{"compound": "CsAuC2", "space_group": "P4/mmm", "system": "(110) surface, 13.4 Å film", "method": "HSEsol", "remark": "doubtful: it includes the strain energy of another functional's geometry", "surface formation energy [J/m^2]": 0.13}
{"compound": "TiWN2", "space_group": "P3m1", "system": "(11-20) surface, 6.1 Å film", "method": "optB88-vdW", "remark": "doubtful: it includes the strain energy of another functional's geometry", "surface formation energy [J/m^2]": 1.54}
{"compound": "Ga5NP4 (100) surface", "space_group": "Imm2, No. 44", "system": "5.6 Å thick layer", "method": "r2SCAN meta-GGA", "surface formation energy [J/m^2]": 0.94}
{"compound": "Ni3Cu2Ga", "space_group": "Cmmm", "system": "(100) surface, 5.5 Å film", "method": "HSE06 hybrid DFT", "remark": "doubtful: it includes the strain energy of another functional's geometry", "surface formation energy [J/m^2]": 1.78}
{"compound": "lanthanum selenide La2Se3", "space_group": "R-3c, No. 167", "system": "(0001) face, 13.0 Å thick layer", "method": "MS0", "remark": "doubtful: it includes the strain energy of another functional's geometry", "surface formation energy [J/m^2]": 0.28}
{"compound": "CaZnGe", "space_group": "P63/mmc", "system": "(11-20) surface, 4.2 Å film", "method": "DFT (PBEsol)", "surface formation energy [J/m^2]": 1.07}
{"compound": "neptunium chloride NpCl4", "space_group": "I4_1/amd, No. 141", "system": "(110) face, 17.4 Å thick layer", "method": "r2SCAN meta-GGA", "remark": "doubtful: the cell isn't fully relaxed", "surface formation energy [J/m^2]": -0.05}
{"compound": "BaCa3Ge2", "space_group": "Pmc21", "system": "(110) surface, 13.0 Å film", "method": "DFT (PBEsol)", "surface formation energy [J/m^2]": 0.68}
{"compound": "Ag-Cu compound AgCu5", "space_group": "Cmmm, No. 65", "system": "(100) face, 10.9 Å thick layer", "method": "DFT-LDA", "remark": "doubtful: it includes the strain energy of another functional's geometry", "surface formation energy [J/m^2]": 1.74}
{"compound": "Sc5ZrAu4", "space_group": "P4/mmm", "system": "(110) surface, 9.4 Å film", "method": "r2SCAN meta-GGA", "surface formation energy [J/m^2]": 1.23}
{"compound": "cesium platinum oxide Cs3PtO4", "space_group": "I4/mmm, No. 139", "system": "(100) face, 13.5 Å thick layer", "method": "HSE06 hybrid DFT", "remark": "doubtful: it includes the strain energy of another functional's geometry", "surface formation energy [J/m^2]": 0.30}
{"compound": "Al2SbBi", "space_group": "I-42d", "system": "(110) surface, 13.3 Å film", "method": "r²SCAN+rVV10", "surface formation energy [J/m^2]": 0.68}
{"compound": "AuInBi", "space_group": "P63mc", "system": "(11-20) surface, 4.5 Å film", "method": "DFT (PBEsol)", "surface formation energy [J/m^2]": 0.60}
{"compound": "Zr-Ta-Mo compound ZrTa5Mo6", "space_group": "Immm, No. 71", "system": "(001) face, 20.4 Å thick layer", "method": "EAM (force field)", "surface formation energy [J/m^2]": 2.21}
{"compound": "vanadium oxide VO", "space_group": "P4/nmm, No. 129", "system": "(100) face, 7.0 Å thick layer", "method": "WC", "remark": "doubtful: it includes the strain energy of another functional's geometry", "surface formation energy [J/m^2]": 1.43}
{"compound": "Y2Cu2O5", "space_group": "C2/m", "system": "(100) surface, 11.5 Å film", "method": "r²SCAN+D3(BJ)", "surface formation energy [J/m^2]": 1.00}
{"compound": "plutonium boride PuB12", "space_group": "Fm-3m, No. 225", "system": "(001) face, 11.1 Å thick layer", "method": "r2SCAN meta-GGA", "remark": "doubtful: it includes the strain energy of another functional's geometry", "surface formation energy [J/m^2]": 4.03}
{"compound": "yttrium gold oxide YAuO", "space_group": "P4/nmm, No. 129", "system": "(100) face, 3.8 Å thick layer", "method": "r2SCAN meta-GGA", "surface formation energy [J/m^2]": 0.90}
{"compound": "InAlSe2", "space_group": "C2/c", "system": "(010) surface, 12.1 Å film", "method": "HSE06 hybrid DFT", "surface formation energy [J/m^2]": 0.19}
{"compound": "Ir-Co-Ni-Al compound IrCo2Ni2Al5", "space_group": "P4mm, No. 99", "system": "(110) face, 8.2 Å thick layer", "method": "HSE06 hybrid DFT", "remark": "doubtful: it includes the strain energy of another functional's geometry", "surface formation energy [J/m^2]": 1.96}
{"compound": "Y-Pd-Ga compound Y2PdGa", "space_group": "P4/mmm, No. 123", "system": "(110) face, 4.9 Å thick layer", "method": "HISS", "remark": "doubtful: it includes the strain energy of another functional's geometry", "surface formation energy [J/m^2]": 1.14}
{"compound": "Ce-Cu-In compound CeCu2In", "space_group": "Fm-3m, No. 225", "system": "(110) face, 7.0 Å thick layer", "method": "DFT (PBEsol)", "surface formation energy [J/m^2]": 1.30}
{"compound": "Pd-In compound Pd3In", "space_group": "Pmmn, No. 59", "system": "(100) face, 9.2 Å thick layer", "method": "r²SCAN+SOC", "surface formation energy [J/m^2]": 1.30}
{"compound": "thallium fluoride TlF3", "space_group": "Pnma, No. 62", "system": "(010) face, 3.5 Å thick layer", "method": "HSE06 hybrid DFT", "surface formation energy [J/m^2]": 0.16}
{"compound": "hafnium iron germanide HfFeGe", "space_group": "P4/nmm, No. 129", "system": "(100) face, 9.6 Å thick layer", "method": "r2SCAN meta-GGA", "remark": "doubtful", "surface formation energy [J/m^2]": 1.97}
{"compound": "Pr2O2Te (101) surface", "space_group": "I4/mmm, No. 139", "system": "7.6 Å thick layer", "method": "PBEsol+SOC", "surface formation energy [J/m^2]": 0.84}
{"compound": "Zr-Pd-In compound Zr3Pd2In", "space_group": "P4/mmm, No. 123", "system": "(110) face, 6.6 Å thick layer", "method": "r2SCAN meta-GGA", "surface formation energy [J/m^2]": 1.40}
{"compound": "Pb4GeTe5 (110) surface", "space_group": "I4, No. 79", "system": "14.2 Å thick layer", "method": "vdW-DF2", "remark": "doubtful: it includes the strain energy of another functional's geometry", "surface formation energy [J/m^2]": 0.29}
{"compound": "Sc-Al compound ScAl2", "space_group": "P6/mmm, No. 191", "system": "(11-20) face, 13.4 Å thick layer", "method": "mBEEF", "remark": "doubtful: it includes the strain energy of another functional's geometry", "surface formation energy [J/m^2]": 1.27}
{"compound": "Ca2Pd2Ag", "space_group": "Immm", "system": "(100) surface, 6.7 Å film", "method": "MACE-MPA-0 (machine-learned potential)", "surface formation energy [J/m^2]": 0.84}
{"compound": "Co-Ni compound Co4Ni", "space_group": "I4/m, No. 87", "system": "(110) face, 7.7 Å thick layer", "method": "MEAM (force field)", "surface formation energy [J/m^2]": 2.10}
{"compound": "V-Mn-Ga compound VMn5Ga4", "space_group": "P4/mmm, No. 123", "system": "(101) face, 11.1 Å thick layer", "method": "DFT (PBEsol)", "remark": "doubtful", "surface formation energy [J/m^2]": 2.21}